{"compound": "HfGeO4", "space_group": "No. 11", "method": "DFT (LDA)", "average bond length from Ge to its 7 closest atoms [Å]": 2.119}